NH3-mediated Al–N bond scission in the AlN model cluster Al(OH)2(H2O)-NHAl(OH)2(H2O) in water, 3 additional explicit waters, etchant concentration 1 mol/L, via initial coordination of the entering group to the metal by ωB97M-V/SMD//B3LYP-D4 (remark: this method missed its lab check; includes the metal's uptake of water; the metal may hold too few waters; forms with a further bridge, which can be much lower, were left out) → ΔG(separated reactants → reactant complex) at 25 °C -21.2 kJ/mol, free energy of the Al–N bond-forming transition state TS1 relative to the isolated reactants at 25 °C 18.9 kJ/mol, relative free energy of the pre-cleavage intermediate carrying a new non-aqua ligand on the metal (25 °C, sum of isolated reactants set to zero) -6.2 kJ/mol, G_rel(TS2) at 25 °C (Al–N bond rupture, isolated reactants = 0) 44.8 kJ/mol, ΔG(separated reactants → product complex) at 25 °C -33.9 kJ/mol
the aqueous cleavage of the Si-O bond of Si(OH)2-O in the ring Si(OH)2O(Si(OH)2O) (a cluster model of strained SiO2) by HF, 3 further explicit waters, etchant at 1 mol/L, associative path by LC-ωPBE-D3(BJ)/SMD//B3LYP-D4 (remark: this method missed its lab check) → ΔG(separated reactants → reactant complex) at 25 °C 11.8 kJ/mol, ΔG‡(TS1) vs. separated reactants (Si–F formation + H transfer, 25 °C) 28.2 kJ/mol, Gibbs energy of the addition intermediate at 25 °C measured from the isolated reactants -17.0 kJ/mol, ΔG(separated reactants → product complex) at 25 °C -87.6 kJ/mol
the aqueous cleavage of the Si-O bond of Si(CH3)(OH)2-OSiH3 (a cluster model of a low-k organosilicate) by H3PO4, 3 further explicit waters, etchant at 1 mol/L, associative path by LC-ωPBE-D3(BJ)/SMD//B3LYP-D4 (remark: this method missed its lab check) → ΔG(separated reactants → reactant complex) at 25 °C 21.8 kJ/mol, free energy of the Si–O bond-forming transition state TS1 relative to the isolated reactants at 25 °C 76.4 kJ/mol, Gibbs energy of the addition intermediate at 25 °C measured from the isolated reactants 70.0 kJ/mol, ΔG(TS2, Si–O cleavage + H transfer) vs. separated reactants at 25 °C 83.1 kJ/mol, ΔG(separated reactants → product complex) at 25 °C 21.5 kJ/mol
the aqueous cleavage of the Ge-Si bond of GeH(SiH3)2-SiH3 (a cluster model of SiGe) by HF, 3 further explicit waters, etchant at 1 mol/L, direct path with no adduct by r²SCAN-D4/SMD//B3LYP-D4 (remark: this method missed its lab check) → ΔG(separated reactants → reactant complex) at 25 °C 32.5 kJ/mol, G(TS) − G(separated reactants) for Ge–F bond making, Ge–Si bond breaking and 4 H transfers at 25 °C 179.4 kJ/mol, ΔG(separated reactants → product complex) at 25 °C 39.9 kJ/mol
aqueous reaction Si(NH2)2NH(SiH2NH)3 (ring cluster model of silicon nitride) + HF with Si–N cleavage at Si(NH2)2-NH, 3 added explicit waters, c(etchant) = 1 mol/L, along the associative path by LC-ωPBE-D3(BJ)/SMD//B3LYP-D4 (remark: this method missed its lab check) → ΔG(separated reactants → reactant complex) at 25 °C -0.4 kJ/mol, free energy of the Si–F bond-forming transition state TS1 relative to the isolated reactants at 25 °C 14.6 kJ/mol, G(first intermediate, adduct) − G(separated reactants) at 25 °C -49.3 kJ/mol, ΔG(IM2) relative to isolated reactants (adduct, T = 25 °C) 9.1 kJ/mol, ΔG(separated reactants → H-transfer TS3) at 25 °C 10.0 kJ/mol, G(INT3, adduct) − G(separated reactants) at 25 °C 2.7 kJ/mol
oxidation of the Ge–Si bond in Ge(SiH3)(OH)2-SiH3 (a cluster model of SiGe) by aqueous H2O2 in the presence of HCl, multi-step oxidation pathway, 3 extra explicit waters, 1 mol L⁻¹ pre-associated etchant by ωB97M-V/SMD//B3LYP-D4 (remark: this method missed its lab check) → ΔG(separated reactants → reactant complex) at 25 °C 1.0 kJ/mol, Gibbs energy of the first transition state relative to the separated reactants (Si-O forms, Ge-Si breaks and 2 H transfers, 25 °C) 80.5 kJ/mol, relative Gibbs free energy of the intermediate at 25 °C (bond broken and not replaced, separated reactants = 0) -2.0 kJ/mol, Gibbs energy of the second transition state relative to the separated reactants (Ge-O forms, O-O breaks and 2 H transfers, 25 °C) 64.8 kJ/mol, ΔG(separated reactants → product complex) at 25 °C -446.7 kJ/mol
the aqueous cleavage of the Si-O bond of Si(OSiH3)2Cl-OSiH3 (a cluster model of SiO2) by water (helped by H3PO4), 3 further explicit waters, etchant at 1 mol/L, associative path by LC-ωPBE-D3(BJ)/SMD//B3LYP-D4 (remark: this method missed its lab check) → ΔG(separated reactants → reactant complex) at 25 °C 29.0 kJ/mol, free energy of the Si–O bond-forming transition state TS1 relative to the isolated reactants at 25 °C 51.9 kJ/mol, Gibbs free energy change from the isolated reactants to the second transition state (hydrogen transfer) at 25 °C 76.4 kJ/mol, ΔG(IM2) relative to isolated reactants (adduct, T = 25 °C) 61.0 kJ/mol, G(INT3, adduct) − G(separated reactants) at 25 °C 54.0 kJ/mol, ΔG(separated reactants → product complex) at 25 °C 38.9 kJ/mol
HF-mediated Si–O bond scission in the SiO2 model cluster Si(OH)2F-OSiH3 in water, no further explicit waters, etchant at 1 mol/L, associative path by r²SCAN-D4/SMD//B3LYP-D4 (remark: this method missed its lab check) → ΔG(separated reactants → reactant complex) at 25 °C 7.3 kJ/mol, ΔG‡(TS1) vs. separated reactants (Si–F formation + H transfer, 25 °C) 82.9 kJ/mol, G(first intermediate, adduct) − G(separated reactants) at 25 °C -1.6 kJ/mol, Gibbs free energy change from the isolated reactants to the second transition state (hydrogen transfer) at 25 °C 83.1 kJ/mol, ΔG(IM2) relative to isolated reactants (adduct, T = 25 °C) 20.1 kJ/mol, ΔG(separated reactants → product complex) at 25 °C -7.0 kJ/mol
reaction of SiH3-NHSiH3 (H-rich nitride or polysilazane model cluster) with liquid water to break the Si–N bond, 3 additional explicit water molecules, pure water, associative mechanism by r²SCAN-D4/SMD//B3LYP-D4 (remark: this method missed its lab check) → ΔG(separated reactants → reactant complex) at 25 °C 19.0 kJ/mol, free energy of TS1 with respect to the isolated reactants at 25 °C (Si–O formation with 4 H transfers) 82.3 kJ/mol, G(first intermediate, adduct) − G(separated reactants) at 25 °C 8.5 kJ/mol, Gibbs energy at 25 °C of the second transition state, where the silicon–oxygen bond forms, referenced to infinitely separated reactants 86.3 kJ/mol, ΔG(IM2) relative to isolated reactants (adduct, T = 25 °C) 67.3 kJ/mol, ΔG(separated reactants → product complex) at 25 °C -11.4 kJ/mol
aqueous SiH2(SiH3)-SiH3 + H2O reaction assisted by NH3 (Si–Si cleavage in a cluster model of silicon), 3 added explicit waters, c(etchant) = 1 mol/L, along the associative path by DLPNO-CCSD(T)/CBS//B3LYP-D4 plus ωB97M-V/SMD solvation (remark: this method missed its lab check) → ΔG(separated reactants → reactant complex) at 25 °C 32.3 kJ/mol, free energy of the Si–O bond-forming transition state TS1 relative to the isolated reactants at 25 °C 92.8 kJ/mol, G(first intermediate, adduct) − G(separated reactants) at 25 °C 87.1 kJ/mol, G(TS2) − G(separated reactants) for the Si–Si bond-breaking step at 25 °C 100.4 kJ/mol, ΔG(IM2) relative to isolated reactants (bond cleaved, new group on central atom, T = 25 °C) 86.1 kJ/mol, ΔG(separated reactants → H-transfer TS3) at 25 °C 88.6 kJ/mol
HCl-mediated Si–O bond scission in the SiO2 model cluster Si(OH)3-OSiH3 in water, 1 M pre-complexed etchant, +3 explicit H2O, associative route by r²SCAN-D4/SMD//B3LYP-D4 (remark: this method missed its lab check) → ΔG(separated reactants → reactant complex) at 25 °C 10.8 kJ/mol, free energy of TS1 with respect to the isolated reactants at 25 °C (Si–Cl formation with 2 H transfers) 83.3 kJ/mol, G_rel(TS2) at 25 °C (Si–O bond rupture, isolated reactants = 0) 94.2 kJ/mol, ΔG(separated reactants → product complex) at 25 °C 56.3 kJ/mol
the aqueous cleavage of the Si-O bond of Si(OSiH3)3-OH (a cluster model of SiO2) by HF with H3O⁺, 3 further explicit waters, etchant at 1 mol/L, its parts already together, associative path by r²SCAN-D4/SMD//B3LYP-D4 (remark: this method missed its lab check) → ΔG(separated reactants → reactant complex) at 25 °C 23.8 kJ/mol, free energy of TS1 with respect to the isolated reactants at 25 °C (Si–F formation with 2 H transfers) 67.5 kJ/mol, G(first intermediate, adduct) − G(separated reactants) at 25 °C 48.3 kJ/mol, ΔG(IM2) relative to isolated reactants (adduct, T = 25 °C) 37.0 kJ/mol, Gibbs free energy change from the isolated reactants to transition state 3 (silicon–oxygen bond scission) at 25 °C 46.7 kJ/mol, ΔG(separated reactants → product complex) at 25 °C 9.4 kJ/mol